DFT results

Calculations on vacancy-compensated Eu-doped Pca2₁ Hf0.5Zr0.5O2, Eu on 18.8% of cation sites and vacancies on 4.69% of O sites (zero external stress, random alloy modelled by one Hf13Zr13Eu6O61 SQS) with r2SCAN+rVV10 (remark: the polar phase is strongly distorted; a more distorted form of the stress-free polar phase is lower) yield a mean Bader charge of Eu of 2.21 e, a mean Bader charge of Hf of 2.72 e, a mean Bader charge of Zr of 2.67 e and a mean Bader charge of O of -1.37 e. With r2SCAN+rVV10, we obtain for vacancy-compensated Eu-doped Pca2₁ Hf0.5Zr0.5O2, Eu on 6.25% of cation sites and vacancies on 1.56% of O sites (zero external stress, random alloy modelled by one Hf15Zr15Eu2O63 SQS) a mean Bader charge of Eu of 2.20 e, a mean Bader charge of Hf of 2.73 e, a mean Bader charge of Zr of 2.68 e and a mean Bader charge of O of -1.36 e.